## hafnium diboride (P6/mmm), H bound to the B vacancy, H coordinated by 1 B
RPBE on rescaled r2SCAN geometries results
remark: not checked against measurements
binding energy of interstitial H to the vacancy (positive if they attract, without zero-point energy): 1.88 eV
binding energy of interstitial H to the vacancy (positive if they attract, with zero-point energy from r2SCAN): 1.96 eV